HSE06 + one-dimensional multiphonon theory gives beryllium incorporated on the aluminum sublattice next to a vacancy on the aluminum sublattice in wurtzite AlN (μ_tot(q = +1) = 1 μB, μ_tot(q = 0) = 0 μB, q = 0 in a metastable atomic configuration) (remark: the same atoms are lower as another defect; depends on where the coupling is taken; such values missed their lab check badly, and real capture can be far faster) a direct multiphonon capture cross-section at 300 K (hole capture at charge 0) of 1.7e-18 cm², a direct multiphonon capture cross-section at 150 K (hole capture at charge 0) of 1.9e-18 cm², a direct multiphonon capture cross-section at 450 K (hole capture at charge 0) of 2e-18 cm², a direct multiphonon capture coefficient at 300 K (hole capture at charge 0) of 1.5e-11 cm³/s and an activation energy of the capture cross-section near 300 K (hole capture at charge 0) of 0.00 eV.

HSE06 + one-dimensional multiphonon theory gives magnesium incorporated on the silicon sublattice next to a vacancy on the nitrogen sublattice in beta-N4Si3 (P63/m) (3-coordinate N site, mean N–Si bond length 1.73 Å, spin-only moments 0 μB (charge +1) and 1 μB (charge 0)) (remark: one charge is never the lowest (negative U); from an extrapolated curve; other routes probably dominate; depends on where the coupling is taken; such values missed their lab check badly, and real capture can be far faster) a direct multiphonon capture cross-section at 300 K (electron capture at charge +1) of 5.2e-21 cm², a direct multiphonon capture cross-section at 150 K (electron capture at charge +1) of 5.9e-22 cm², a direct multiphonon capture cross-section at 450 K (electron capture at charge +1) of 3.8e-20 cm², a direct multiphonon capture coefficient at 300 K (electron capture at charge +1) of 7.2e-14 cm³/s and an activation energy of the capture cross-section near 300 K (electron capture at charge +1) of 0.12 eV.

HISS + one-dimensional multiphonon theory with HSE06 coupling gives technetium incorporated on the hafnium sublattice in monoclinic HfO2 (P21/c) (N↑ − N↓ equivalent to 1 μB at q = +2 and 2 μB at q = +1) (remark: the host also self-traps holes; such values missed their lab check badly, and real capture can be far faster) a direct multiphonon capture cross-section at 300 K (hole capture at charge +1) of 1.2e-18 cm².

HSE06 + one-dimensional multiphonon theory predicts that niobium incorporated on the silicon sublattice in 4H-CSi (P63mc) (Si_k site, net magnetic moment 0 μB when the charge is +1 and 1 μB when it is 0) (remark: from an extrapolated curve; other routes probably dominate; depends on where the coupling is taken; such values missed their lab check badly, and real capture can be far faster) has a direct multiphonon capture cross-section at 300 K (electron capture at charge +1) of 1.5e-17 cm², a direct multiphonon capture cross-section at 150 K (electron capture at charge +1) of 1.9e-17 cm², a direct multiphonon capture cross-section at 450 K (electron capture at charge +1) of 1.9e-17 cm², a direct multiphonon capture coefficient at 300 K (electron capture at charge +1) of 3e-10 cm³/s and an activation energy of the capture cross-section near 300 K (electron capture at charge +1) of 0.00 eV.

HISS + one-dimensional multiphonon theory with HSE06 coupling gives Sn on Si's site in Si2N2O (Cmc21) (net spin 0 μB at charge 0 and 1 μB at charge -1) (remark: one charge is never the lowest (negative U); one vibration describes it poorly; near or past the s-wave limit, so it only shows fast capture; such values missed their lab check badly, and real capture can be far faster) a direct multiphonon capture cross-section at 300 K (electron capture at charge 0) of 1.9e-13 cm².

r²SCAN + one-dimensional multiphonon theory with HSE06 coupling predicts that a zinc interstitial in diamond cubic Si (Fd-3m) (N↑ − N↓ equivalent to 0 μB at q = +2 and 1 μB at q = +1) (remark: other routes probably dominate; such values missed their lab check badly, and real capture can be far faster) has a direct multiphonon capture cross-section at 300 K (hole capture at charge +1) of 2.7e-20 cm².

HISS + one-dimensional multiphonon theory with HSE06 coupling predicts that Sc on Ga's site next to a vacancy of Ga in wurtzite GaN (P63mc) (net spin 3 μB at charge 0 and 2 μB at charge -1) (remark: the spin is unsure; from an extrapolated curve; other routes probably dominate; such values missed their lab check badly, and real capture can be far faster) has a direct multiphonon capture cross-section at 300 K (hole capture at charge -1) of 3.4e-18 cm².

DD-r²SCAN + one-dimensional multiphonon theory with HSE06 coupling predicts that a gold interstitial in α-quartz O2Si (N↑ − N↓ equivalent to 0 μB at q = +1 and 1 μB at q = 0) (remark: one charge is never the lowest (negative U); from an extrapolated curve; near or past the s-wave limit, so it only shows fast capture; such values missed their lab check badly, and real capture can be far faster) has a direct multiphonon capture cross-section at 300 K (electron capture at charge +1) of 7.7e-16 cm².

DD-r²SCAN + one-dimensional multiphonon theory with HSE06 coupling gives Ni on Ga's site in β-Ga2O3 (C2/m) (on the Ga site with 6 O neighbours at a mean 2.00 Å, net spin 0 μB at charge +1 and 1 μB at charge 0) (remark: a lower electronic state was found; the host also self-traps holes; such values missed their lab check badly, and real capture can be far faster) a direct multiphonon capture cross-section at 300 K (hole capture at charge 0) of 1.1e-15 cm².

HISS + one-dimensional multiphonon theory with HSE06 coupling predicts that chromium incorporated on the silicon sublattice in zincblende GeSi (alloy with ordered site occupancy, spin-only moment 2 μ_B at charge state 0, 3 μ_B at charge state -1) (remark: may be a broken-symmetry spin state; from an extrapolated curve; other routes probably dominate; such values missed their lab check badly, and real capture can be far faster) has a direct multiphonon capture cross-section at 300 K (electron capture at charge 0) of 1e-21 cm² and a direct multiphonon capture cross-section at 300 K (hole capture at charge -1) of 4.5e-24 cm².

r²SCAN + one-dimensional multiphonon theory with HSE06 coupling gives molybdenum incorporated on the indium sublattice in c-In2O3 (6-coordinate In site, mean In–O bond length 2.19 Å, spin-only moments 0 μB (charge +3) and 1 μB (charge +2)) (remark: from an extrapolated curve; other routes probably dominate; such values missed their lab check badly, and real capture can be far faster) a direct multiphonon capture cross-section at 300 K (electron capture at charge +3) of 2.7e-15 cm².

HSE06 + one-dimensional multiphonon theory gives P on O's site in InGaZnO4 (P2/m) (with its cations ordered, on the O site with 2 Ga + 2 Zn neighbours at a mean 2.03 Å, net spin 1 μB at charge 0 and 0 μB at charge -1, in a metastable form at charge -1) (remark: one charge is never the lowest (negative U); such values missed their lab check badly, and real capture can be far faster) a direct multiphonon capture cross-section at 300 K (electron capture at charge 0) of 1.8e-16 cm², a direct multiphonon capture cross-section at 150 K (electron capture at charge 0) of 9.8e-17 cm², a direct multiphonon capture cross-section at 450 K (electron capture at charge 0) of 2.2e-16 cm², a direct multiphonon capture coefficient at 300 K (electron capture at charge 0) of 4.2e-09 cm³/s and an activation energy of the capture cross-section near 300 K (electron capture at charge 0) of 0.02 eV.

HSE06 + one-dimensional multiphonon theory predicts that nickel incorporated on the zinc sublattice in sphalerite SeZn (N↑ − N↓ equivalent to 2 μB at q = 0 and 1 μB at q = -1) (remark: other routes probably dominate; such values missed their lab check badly, and real capture can be far faster) has a direct multiphonon capture cross-section at 300 K (electron capture at charge 0) of 5.8e-20 cm², a direct multiphonon capture cross-section at 150 K (electron capture at charge 0) of 2.8e-21 cm², a direct multiphonon capture cross-section at 450 K (electron capture at charge 0) of 3.1e-19 cm², a direct multiphonon capture coefficient at 300 K (electron capture at charge 0) of 1.9e-12 cm³/s and an activation energy of the capture cross-section near 300 K (electron capture at charge 0) of 0.12 eV.

HSE06 + one-dimensional multiphonon theory gives platinum at a substitutional site in diamond-cubic Ge (N↑ − N↓ equivalent to 1 μB at q = +1 and 0 μB at q = 0) (remark: the spin is unsure; from an extrapolated curve; other routes probably dominate; such values missed their lab check badly, and real capture can be far faster) a direct multiphonon capture cross-section at 300 K (electron capture at charge +1) of 4.6e-24 cm², a direct multiphonon capture cross-section at 450 K (electron capture at charge +1) of 1.5e-21 cm² and a direct multiphonon capture coefficient at 300 K (electron capture at charge +1) of 1.2e-16 cm³/s.

HISS + one-dimensional multiphonon theory with HSE06 coupling gives W on Hf's site in HfZrO4 (Pc) (net spin 2 μB at charge 0 and 3 μB at charge -1) (remark: from an extrapolated curve; such values missed their lab check badly, and real capture can be far faster) a direct multiphonon capture cross-section at 300 K (electron capture at charge 0) of 3.9e-16 cm².

HSE06 + one-dimensional multiphonon theory gives a cobalt interstitial in α-Al2O3 (N↑ − N↓ equivalent to 1 μB at q = 0 and 0 μB at q = -1) (remark: one charge is never the lowest (negative U); a lower electronic state was found; one vibration describes it poorly; depends on where the coupling is taken; such values missed their lab check badly, and real capture can be far faster) a direct multiphonon capture cross-section at 300 K (electron capture at charge 0) of 4.4e-21 cm², a direct multiphonon capture cross-section at 450 K (electron capture at charge 0) of 3.5e-19 cm², a direct multiphonon capture coefficient at 300 K (electron capture at charge 0) of 8.3e-14 cm³/s and an activation energy of the capture cross-section near 300 K (electron capture at charge 0) of 0.33 eV.

r²SCAN + one-dimensional multiphonon theory with HSE06 coupling predicts that Ru on Ga's site in zinc-blende GaAs (F-43m) (net spin 1 μB at charge 0 and 2 μB at charge -1) (remark: the spin is unsure; depends on where the coupling is taken; such values missed their lab check badly, and real capture can be far faster) has a direct multiphonon capture cross-section at 300 K (electron capture at charge 0) of 5.1e-20 cm².